DFT results

Heusler Rh$_{2}$CuSn (#225) by PBEsol + Boltzmann transport (remark: the same calculation in r2SCAN missed its lab check) => λ$_{mfp}$ at 295 K, from ρλ/ρ$_{e}$-ph 28.4 nm, current-weighted average mean free path of electrons at 295 K 33.7 nm
YNi$_{4}$B (#191) by RPBE + Boltzmann transport (remark: the same calculation in r2SCAN missed its lab check) => λ$_{a}$ at 295 K, electron mean free path from (ρλ)_a/ρ$_{ph}$,a 8.83 nm, c-axis electron mean free path at 295 K, ρλ/ρ$_{ph}$ 9.73 nm, current-weighted average electronic mean free path in the a direction at 295 K 10.1 nm, current-weighted electron MFP along c at 295 K 10.5 nm
MgAg2In (Fm-3m) by PBEsol + Boltzmann transport (remark: the same calculation in r2SCAN missed its lab check; the lattice has imaginary phonons at 295 K in one or more functionals) => λ$_{mfp}$ at 295 K, from ρλ/ρ$_{e}$-ph 18.7 nm, current-weighted average mean free path of electrons at 295 K 21.7 nm
CaAg$_{2}$Ge$_{2}$ (#139) by RPBE + Boltzmann transport (remark: the same calculation in r2SCAN missed its lab check) => λ$_{a}$ at 295 K, electron mean free path from (ρλ)_a/ρ$_{ph}$,a 10.9 nm, c-axis electron mean free path at 295 K, ρλ/ρ$_{ph}$ 12.7 nm, current-weighted average electronic mean free path in the a direction at 295 K 11.7 nm, current-weighted electron MFP along c at 295 K 12.5 nm
SrAg$_{5}$ (#191) by RPBE + Boltzmann transport (remark: the same calculation in r2SCAN missed its lab check) => λ$_{a}$ at 295 K, electron mean free path from (ρλ)_a/ρ$_{ph}$,a 13.8 nm, c-axis electron mean free path at 295 K, ρλ/ρ$_{ph}$ 17.6 nm, current-weighted average electronic mean free path in the a direction at 295 K 15.4 nm, current-weighted electron MFP along c at 295 K 17.4 nm
LaCu$_{2}$ (#191) by RPBE + Boltzmann transport (remark: the same calculation in r2SCAN missed its lab check) => λ$_{a}$ at 295 K, electron mean free path from (ρλ)_a/ρ$_{ph}$,a 6.33 nm, c-axis electron mean free path at 295 K, ρλ/ρ$_{ph}$ 5.96 nm, current-weighted average electronic mean free path in the a direction at 295 K 6.63 nm, current-weighted electron MFP along c at 295 K 6.69 nm
B2 PdAl (Pm-3m) by r2SCAN + Boltzmann transport (remark: this method missed its lab check) => λ$_{mfp}$ at 295 K, from ρλ/ρ$_{e}$-ph 11.2 nm, current-weighted average mean free path of electrons at 295 K 14.9 nm
3C-Ag by RPBE + Boltzmann transport => λ$_{mfp}$ at 295 K, from ρλ/ρ$_{e}$-ph 41.4 nm, current-weighted average mean free path of electrons at 295 K 42.6 nm
LiPt (#187) by r2SCAN + Boltzmann transport (remark: this method missed its lab check) => λ$_{a}$ at 295 K, electron mean free path from (ρλ)_a/ρ$_{ph}$,a 21.8 nm, c-axis electron mean free path at 295 K, ρλ/ρ$_{ph}$ 28.9 nm, current-weighted average electronic mean free path in the a direction at 295 K 23.1 nm, current-weighted electron MFP along c at 295 K 29.8 nm
ε-Cu$_{3}$Sn (#59), a < b setting by r2SCAN + Boltzmann transport (remark: this method missed its lab check) => λ$_{a}$ at 295 K, electron mean free path from (ρλ)_a/ρ$_{ph}$,a 17.6 nm, EMFP at 295 K, ∥ b (ρλ product / phonon-limited resistivity) 15.3 nm, c-axis electron mean free path at 295 K, ρλ/ρ$_{ph}$ 14.9 nm, current-weighted average electronic mean free path in the a direction at 295 K 18.5 nm, current-weighted average electronic mean free path in the b direction at 295 K 16.0 nm, current-weighted electron MFP along c at 295 K 15.7 nm
C16 CuAl$_{2}$ by r2SCAN + Boltzmann transport (remark: this method missed its lab check) => λ$_{a}$ at 295 K, electron mean free path from (ρλ)_a/ρ$_{ph}$,a 15.3 nm, c-axis electron mean free path at 295 K, ρλ/ρ$_{ph}$ 13.0 nm, current-weighted average electronic mean free path in the a direction at 295 K 16.8 nm, current-weighted electron MFP along c at 295 K 14.6 nm
purple plague (AuAl$_{2}$) by PBEsol + Boltzmann transport (remark: the same calculation in r2SCAN missed its lab check) => λ$_{mfp}$ at 295 K, from ρλ/ρ$_{e}$-ph 17.6 nm, current-weighted average mean free path of electrons at 295 K 19.0 nm
beta′-AgZn by r2SCAN + spin-orbit coupling + Boltzmann transport (remark: the same calculation in r2SCAN missed its lab check) => λ$_{mfp}$ at 295 K, from ρλ/ρ$_{e}$-ph 15.0 nm, current-weighted average mean free path of electrons at 295 K 15.5 nm
Mo$_{3}$B$_{2}$ (#127) by r2SCAN + spin-orbit coupling + Boltzmann transport (remark: the same calculation in r2SCAN missed its lab check) => λ$_{a}$ at 295 K, electron mean free path from (ρλ)_a/ρ$_{ph}$,a 4.36 nm, c-axis electron mean free path at 295 K, ρλ/ρ$_{ph}$ 3.78 nm, current-weighted average electronic mean free path in the a direction at 295 K 4.87 nm, current-weighted electron MFP along c at 295 K 4.34 nm
hexagonal ReB$_{2}$ by r2SCAN + spin-orbit coupling + Boltzmann transport (remark: the same calculation in r2SCAN missed its lab check) => λ$_{a}$ at 295 K, electron mean free path from (ρλ)_a/ρ$_{ph}$,a 13.7 nm, c-axis electron mean free path at 295 K, ρλ/ρ$_{ph}$ 21.9 nm, current-weighted average electronic mean free path in the a direction at 295 K 14.6 nm, current-weighted electron MFP along c at 295 K 24.3 nm
B19 MoPt by PBEsol + Boltzmann transport (remark: the same calculation in r2SCAN missed its lab check) => λ$_{a}$ at 295 K, electron mean free path from (ρλ)_a/ρ$_{ph}$,a 4.42 nm, EMFP at 295 K, ∥ b (ρλ product / phonon-limited resistivity) 4.59 nm, c-axis electron mean free path at 295 K, ρλ/ρ$_{ph}$ 4.38 nm, current-weighted average electronic mean free path in the a direction at 295 K 5.21 nm, current-weighted average electronic mean free path in the b direction at 295 K 5.85 nm, current-weighted electron MFP along c at 295 K 5.57 nm